Co₂MoWP₄ (space group #187) by r²SCAN (remark: metallic, and in good metals electrons carry most of the heat) => K/μ 1.66, compressional wave velocity 6.98 km/s, transverse elastic wave velocity v_t 4.03 km/s, mean sound speed 4.48 km/s, characteristic Debye temperature Θ 566 K, minimum lattice thermal conductivity 1.5 W m⁻¹ K⁻¹
C32H20Co2N2O8 (space group C2/m) by r2SCAN+rVV10 => elastic modulus c46 -3.6 GPa
Mg2Zn2In (space group P4/mbm) by r²SCAN => free-carrier plasma frequency 7.15 eV, RMS Fermi velocity 10.8 ×10⁵ m/s, electrical resistivity times electron MFP 11.2 ×10⁻¹⁶ Ω m², minimum plasma energy ħω_p 6.31 eV, maximum plasma frequency 8.58 eV, ρ × λ (best axis) 8.35 ×10⁻¹⁶ Ω m²
CrSbS₃ (space group #11) by r2SCAN+rVV10 => absolute difference between majority- and minority-spin VBM energies 0.08 eV, absolute difference between majority- and minority-spin CBM energies 0.44 eV
PdCePbS₃ (space group #11) by r²SCAN => cell volume per atom 24.7 Å³/atom
Mo₂LaCaO₈ (space group #82) by r2SCAN+U => effective mass of electrons in the (001) plane 3.6 m_e, electron effective mass along [001] 6.4 m_e
GaCoFe₂C (space group #12) by r²SCAN => principal component of the electric field gradient at the gallium site 2.12 ×10²¹ V/m², η_Q(Ga) 0.29, modulus of the gallium nuclear quadrupole coupling e²Qq/h 8.76 MHz, highest NQR transition frequency for Ga 4.45 MHz, principal component of the electric field gradient at the carbon site -0.30 ×10²¹ V/m², η_Q(C) 0.43
La2Cu3Si3 (space group Amm2) by r²SCAN => formation energy from the elements -0.64 eV/atom